V4Co7Ge6 (space group Im-3m), on the lattice of Ti4Co7Ge6 by LDA → density of states within about 0.4 eV of the Fermi energy 1.108 states/eV per atom, spin polarisation of the electronic states near the Fermi level 34.34 %, maximum atom-resolved spin moment 0.765 μ_B
monoclinic S8 Sn2 W1 Zr1 (space group C2/m), [010]–[001] shear strain: +2.25% by r²SCAN → density of states within about 0.4 eV of the Fermi energy 0.357 states/eV per atom, total energy per atom referenced to zero strain 0.663 meV/atom, stress in shear 0.402 GPa
W3VS8 (space group P-6m2), -2.25% biaxial strain in the (0001) plane, other dimensions held by LDA → density of states within about 0.4 eV of the Fermi energy 0.206 states/eV per atom
Hf3WO8 (space group P1) by LDA → density of states within about 0.4 eV of the Fermi energy 0.403 states/eV per atom
trigonal ordered PtSe1.5Te0.5 (space group P-3m1), (0001)-plane biaxial strain: +2%, cell clamped out of plane by LDA → density of states within about 0.4 eV of the Fermi energy 0.322 states/eV per atom
rhombohedral Ca1 Mg4 Sc1 (space group R3m), lattice parameters set to CaMg4Nd values by PBE+U → density of states within about 0.4 eV of the Fermi energy 1.014 states/eV per atom
Ta5NbC2N4 (space group Cm), -1.5% uniaxial strain along [001] by PBE → density of states within about 0.4 eV of the Fermi energy 0.231 states/eV per atom, total energy per atom referenced to zero strain 3.423 meV/atom, uniaxial stress σ (positive in tension) -6.012 GPa
Mo2CoNiP2 (space group P-62m) by r²SCAN → density of states within about 0.4 eV of the Fermi energy 0.565 states/eV per atom
monoclinic Hf2 O8 Ti1 V1 (space group P2) by PBEsol (remark: doubtful: the average over energy may be far from the value at the Fermi level itself, and can even change the other way) → density of states within about 0.4 eV of the Fermi energy 0.276 states/eV per atom, spin polarisation of the electronic states near the Fermi level 97.19 %
tetragonal Fe2 Mn1 Ni5 Pt4 (space group P4mm), [001] axis strained uniaxially by -3% by PBEsol → density of states within about 0.4 eV of the Fermi energy 0.932 states/eV per atom, spin polarisation of the electronic states near the Fermi level -32.52 %, maximum atom-resolved spin moment 3.420 μ_B, total energy per atom referenced to zero strain 5.772 meV/atom, uniaxial stress σ (positive in tension) -4.703 GPa
orthorhombic Hf1 N6 Ta3 W2 (space group Pmm2) by r²SCAN → density of states within about 0.4 eV of the Fermi energy 0.366 states/eV per atom
trigonal C1 Nb1 Ta1 (space group P3m1), [1-100] axis strained uniaxially by +1.2% by PBE → density of states within about 0.4 eV of the Fermi energy 0.380 states/eV per atom, total energy per atom referenced to zero strain 2.091 meV/atom, uniaxial stress σ (positive in tension) 3.940 GPa